Computed values

LAK gives orthorhombic Be₃PBi (Pmm2) a density of states within about 0.2 eV of the Fermi level of 0.144 states/eV per atom.
GGA-PBE predicts that monoclinic TaW₂Mo intermetallic (P2/m) has a density of states within about 0.2 eV of the Fermi level of 0.381 states/eV per atom and a mean Fermi velocity of 7.504 10⁵ m/s.
GGA-PBE gives tetragonal thallium indium arsenide (TlInAs₂) (P4/mmm) a density of states within about 0.2 eV of the Fermi level of 0.408 states/eV per atom and a mean Fermi velocity of 7.905 10⁵ m/s.
GGA-PBE predicts that monoclinic HfTiGeSi₃ (C2) (biaxially strained by -1.2% in the (001) plane) has a density of states within about 0.2 eV of the Fermi level of 0.350 states/eV per atom, an energy relative to the unstrained cell of 4.360 meV/atom and a mean in-plane stress, positive in tension of -3.735 GPa.
GGA-PBE predicts that orthorhombic CoNiCu₂ intermetallic (Cmmm) has a density of states within about 0.2 eV of the Fermi level of 1.237 states/eV per atom, a mean Fermi velocity of 2.394 10⁵ m/s, a spin polarisation near the Fermi level of -68.15 %, a largest spin moment on one atom of 1.660 μB, a Drude plasma energy (mean over directions) of 5.828 eV and a resistivity times mean free path, ρλ (mean over directions) of 6.530 10⁻¹⁶ Ω m².
PW91 gives rhombohedral PbSiGe₂ (R3m) (under uniaxial strain of -2% in the [11̄00] direction) a density of states within about 0.2 eV of the Fermi level of 0.162 states/eV per atom, a mean Fermi velocity of 6.372 10⁵ m/s, an energy relative to the unstrained cell of 2.333 meV/atom and a uniaxial stress, positive in tension of -1.365 GPa.
GGA-PBE gives hexagonal barium rhenium oxide (BaReO₃) (P6₃mc) (biaxially strained by -1% in the (0001) plane) a density of states within about 0.2 eV of the Fermi level of 0.465 states/eV per atom.
r2SCAN+rVV10 gives GaBNP (P3m1) a density of states within about 0.2 eV of the Fermi level of 0.136 states/eV per atom.
GGA-PBEsol predicts that cubic lithium silver germanide (LiAg₂Ge) (Fm3̄m) (in the LiPd₂Ge lattice) has a density of states within about 0.2 eV of the Fermi level of 0.214 states/eV per atom, a mean Fermi velocity of 11.86 10⁵ m/s, a shear modulus (Hill average) of 47.50 GPa, a Young's modulus (Hill average) of 130.3 GPa, an elastic constant C11 of 191.9 GPa and an elastic constant C12 of 158.3 GPa.
GGA-PBE gives trigonal Ge₃C (P3m1) a density of states within about 0.2 eV of the Fermi level of 0.096 states/eV per atom.
rev-vdW-DF2 predicts that tetragonal SbTe₄ (P4/mcc) (biaxially strained by +2.4% in the (001) plane) (remark: doubtful) has a density of states within about 0.2 eV of the Fermi level of 0.558 states/eV per atom and an energy relative to the unstrained cell of 9.882 meV/atom.
r²SCAN gives trigonal FePtNi₂ intermetallic (P3̄m1) a density of states within about 0.2 eV of the Fermi level of 1.091 states/eV per atom, a mean Fermi velocity of 3.048 10⁵ m/s, a spin polarisation near the Fermi level of -70.85 % and a largest spin moment on one atom of 3.044 μB.